crystal	space group	case	functional	remark	result
Bi<sub>2</sub>Zr	I4/mmm	-	r²SCAN+rVV10	-	cell volume per atom 25.6 Å^3/atom
AlNi<sub>7</sub>(110) surface	Fm-3m	-	DFT-r2SCAN	-	specific surface energy 2.43 J/m²
Mn6Co5Ge	Cmmm	-	DFT-r2SCAN	-	calculated electronic band gap 0.00 eV
CdBa<sub>2</sub>S<sub>3</sub>	Pnma	-	DFT-HSE06	-	calculated lowest direct bandgap 3.16 eV
calcium-ferrite-type Co<sub>2</sub>CaO<sub>4</sub>	-	-	derived from AMSET without the carriers' screening of phonons (r²SCAN's bands fitted to HSE06's, with spin-orbit coupling), and from the phonons' Boltzmann equation (r²SCAN)	-	maximum n-type thermoelectric figure of merit at 900 K (κ<sub>L</sub> scaled from 300 K) 0.0472
Te<sub>3</sub>Se	C2/m	-	DFT-HSE06	-	calculated electronic band gap 0.00 eV
Zn<sub>2</sub>Hg<sub>2</sub>TeSe<sub>3</sub>	C2	-	strained cells' levels (r²SCAN, without spin-orbit coupling)	-	valence-band deformation potential 2.7 eV
BaSnS3	Pnma	-	r²SCAN+rVV10	-	formation energy per atom -1.37 eV per atom
Ti<sub>5</sub>BSb<sub>3</sub>(11-20) surface	P6<sub>3</sub>/mcm	-	DFT-r2SCAN	-	specific surface energy 1.25 J/m²
La<sub>5</sub>Si<sub>2</sub>Bi<sub>2</sub>	Cmce	-	r²SCAN+rVV10	-	bulk modulus K 57 GPa
Ga<sub>2</sub>CaSb<sub>2</sub>O<sub>7</sub>	R32	-	DFT-r2SCAN	-	bulk modulus K 61 GPa
3R-NbS<sub>2</sub>	-	wavelength: 633, thickness: 10	DFT-r2SCAN	-	lowest principal plasma energy 0.55 eV; E<sub>p</sub>,mid/E<sub>p</sub>,max of the three principal plasma energies 1; transparency bandwidth above the lowest plasmon energy 0.42 eV; optical reflectance for 633 nm light 25 %; −Re(ε)/Im(ε) at a wavelength of 633 nm 0.00; lightness in CIE L*a*b* colour space 59
Zn6VO4(PO4)3	P1	-	DFT-r2SCAN	-	cell volume per atom 12.9 Å^3/atom
TiMo7	Im-3m	-	DFT-r2SCAN	-	r2SCAN electron-phonon resistivity at 300 K in the lowest-resistivity direction, including any SOC correction 5.62 micro-ohm cm
spinel CdAl2S4	Fd-3m	(110) surface	DFT-r2SCAN	may be polar	specific surface energy 0.66 J/m²
Fe<sub>2</sub>Sc<sub>2</sub>Si<sub>2</sub>C	C2/m	-	DFT-r2SCAN	-	calculated electronic band gap 0.00 eV
Zn2Fe3CrO8	R-3m	-	r²SCAN+U	-	formation energy per atom -1.84 eV per atom
Pb<sub>2</sub>Sb<sub>2</sub>Te<sub>5</sub>(0001) surface	P-3m1	-	r²SCAN+rVV10	-	ionisation energy 5.35 eV
BiNiO<sub>5</sub>As	P-1	-	Boltzmann equation in the hybrid HSE06	without scattering by spins	lattice thermal conductivity anisotropy ratio κ<sub>max</sub>/κ<sub>min</sub> at 300 K (BTE, HSE06) 1.46; lowest principal lattice thermal conductivity (LTC) at 300 K from an HSE06 phonon BTE calculation 3.43 W/(m K); HSE06 lattice thermal conductivity κ<sub>lat</sub> at 300 K, averaged over x, y and z 4.3 W/(m K)
SnCr<sub>4</sub>S<sub>8</sub>	F-43m	temperature: 300, mass of: Sn, mass: 28.1	Boltzmann equation in r²SCAN, with Sn's mass set to 28.1	without scattering by spins	κ<sub>l</sub>,b (300 K, BTE, r2SCAN, mass substitution on one element) 14.36 W/(m K); lattice thermal conductivity along the c axis at 300 K (BTE, r2SCAN, one element's mass modified) 14.36 W/(m K)
Lu3Cu4Si4	Immm	-	DFT-r2SCAN	-	rigidity modulus 90 GPa; E 216 GPa
Al<sub>2</sub>Pt<sub>5</sub>Sc	I4/mmm	-	r²SCAN, from the Fermi surface	-	⟨ω<sub>p</sub>⟩ 4.22 eV
Sn<sub>2</sub>Cd<sub>3</sub>Ag<sub>4</sub>Se<sub>9</sub>	P1	no spin	r²SCAN+rVV10	-	formation energy per atom -0.39 eV per atom
Lu<sub>3</sub>Sb<sub>5</sub>O<sub>12</sub>	I-43m	temperature: 300, grain: 20	DFT-PBEsol	-	lattice thermal conductivity κ<sub>l</sub> parallel to c at T = 300 K from Boltzmann transport calculations with the PBEsol functional 1.22 W/(m K)
OsPa<sub>2</sub>(211) surface	I4/mcm	-	r²SCAN+rVV10	-	electron work function 3.70 eV
GaMg<sub>2</sub>AgS<sub>4</sub>	Pmn2<sub>1</sub>	-	DFT-r2SCAN	-	crystallographic density D<sub>x</sub> 3.32 g cm⁻³; energy above the convex hull of competing phases 10 meV per atom; cohesive energy 3.75 eV per atom
Sn<sub>3</sub>Hf<sub>5</sub>B	P6<sub>3</sub>/mcm	-	DFT-r2SCAN	-	crystallographic density D<sub>x</sub> 11.80 g cm⁻³; energy above the convex hull of competing phases -50 meV per atom; cohesive energy 5.90 eV per atom; N(E<sub>F</sub>) 0.50 per eV per atom
Au<sub>4</sub>HfLi	C2/m	-	anisotropic Eliashberg theory in r²SCAN	-	T<sub>c</sub> (anisotropic Eliashberg, r2SCAN) 0.0 K
RhAs	Pnma	-	linear response in r²SCAN	-	electron-phonon interaction constant λ 0.44
Sc9Ni5Ge8	Immm	(132) surface, no spin	DFT-r2SCAN	-	specific surface energy 1.43 J/m²
Pd<sub>3</sub>Ca<sub>2</sub>O<sub>8</sub>	C2/m	-	r²SCAN+U	-	r2SCAN+U phonon thermal conductivity in the a direction at 300 K from Boltzmann transport theory 12.08 W/(m K); r2SCAN+U phonon thermal conductivity in the b direction at 300 K from the Boltzmann transport equation 21.44 W/(m K); κ<sub>ph</sub> ∥ c (300 K, BTE, r2SCAN with Hubbard U) 21.27 W/(m K); lattice thermal conductivity along the most conductive direction at 300 K (BTE, r2SCAN+U) 21.44 W/(m K); mean free path at which the normalized cumulative κ<sub>ph</sub> reaches 0.5 at 300 K in r²SCAN+U BTE calculations 73.1 nm; average lattice thermal conductivity of the isotopically pure crystal at 300 K (BTE, r2SCAN+U) 18.41 W/(m K)
MgZnS2	Pna21	temperature: 900, bands: hse06, carriers: electrons, doping: 19	strained cells' levels (r²SCAN, without spin-orbit coupling)	-	conduction-band deformation potential 5.0 eV